Sr3Ru4Sn4 in I-42m, neutral Sr interstitial, 33-atom cell; PBEsol; electronic density of states near the Fermi level (within about 0.4 eV): 0.691 states/eV per atom
Sc₅Ge₂Te₂ in No. 64, neutral vacancy on the Sc sublattice (14-fold site), 36 atoms/cell; HSE06; electronic density of states near the Fermi level (within about 0.4 eV): 0.577 states/eV per atom
full-Heusler MnFe₂Si, Bi dopant on a Si site, substitution level 1/8; PBEsol; electronic density of states near the Fermi level (within about 0.4 eV): 0.813 states/eV per atom; spin polarization near the Fermi level: 79.05 %; net magnetic moment of the simulation cell (spin only): 25.02 Bohr magnetons; maximum local spin moment: 2.525 Bohr magnetons
V₃Mo₅N₈ in No. 10; r²SCAN; electronic density of states near the Fermi level (within about 0.4 eV): 0.363 states/eV per atom
La4SnSbSe2 in P2/m, neutral Sb vacancy, 32-atom cell; r²SCAN; electronic density of states near the Fermi level (within about 0.4 eV): 0.437 states/eV per atom
SrPt₂GaAl in No. 119, Pd dopant on a Pt site, substitution level 1/10; HISS; electronic density of states near the Fermi level (within about 0.4 eV): 0.365 states/eV per atom
HfZr2Pd in P4/mmm, Ni substituting for Pd, 1 in 8; SOGGA; electronic density of states near the Fermi level (within about 0.4 eV): 0.964 states/eV per atom
NbWTi₂O₈ in No. 47; LDA; electronic density of states near the Fermi level (within about 0.4 eV): 0.551 states/eV per atom
Ag3BiSe4 in I-42m, Na substituting for Ag (site 1 of 2), 1 in 12; HSE06; electronic density of states near the Fermi level (within about 0.4 eV): 0.168 states/eV per atom
ordered CoGe₀.₆₂₅Si₀.₃₇₅ in No. 146, Zn dopant on a Co site (site 4 of 4), substitution level 1/16; r2SCAN+rVV10; electronic density of states near the Fermi level (within about 0.4 eV): 0.378 states/eV per atom
Ti₂Ta₂Co₄Al₅Ni₃ in No. 8; PBEsol; electronic density of states near the Fermi level (within about 0.4 eV): 0.782 states/eV per atom
FeCoAs in P-62m; r²SCAN; electronic density of states near the Fermi level (within about 0.4 eV): 0.669 states/eV per atom; spin polarization near the Fermi level: -33.96 %; maximum local spin moment: 2.823 Bohr magnetons
Ta2NbMoC3 in R3m, Zr substituting for Ta (3-fold site), 1 in 8; r2SCAN+rVV10; electronic density of states near the Fermi level (within about 0.4 eV): 0.387 states/eV per atom
Pd8Al7Ir in P1, far pair; HISS; electronic density of states near the Fermi level (within about 0.4 eV): 0.290 states/eV per atom
SnGe6 in Imm2; LDA; electronic density of states near the Fermi level (within about 0.4 eV): 0.063 states/eV per atom
Fe₅Si in No. 123, Ge dopant on a Si site, substitution level 1/4; PBEsol; electronic density of states near the Fermi level (within about 0.4 eV): 1.011 states/eV per atom; spin polarization near the Fermi level: 25.73 %; net magnetic moment of the simulation cell (spin only): 36.31 Bohr magnetons; maximum local spin moment: 2.429 Bohr magnetons